According to r2SCAN+U, monoclinic NaAc₂MnO₆ in P2₁/c, No. 14 has a calculated bandgap energy of 0.0 eV. According to HSE, orthorhombic RbCuZnF₆ in Imma, No. 74 has a calculated bandgap energy of 2.6 eV. According to HSE, monoclinic Na₃Mg₂SbS₆ in C2/m, No. 12 has a calculated bandgap energy of 2.0 eV. According to HSE, tetragonal Cs₃Re₂OCl₁₀ in I4/mmm, No. 139 has a calculated bandgap energy of 1.3 eV.